1. Rb5H3Cl2 (C2/m), (100) surface, 18.7 Å film: GAM CBM depth below vacuum 0.7 eV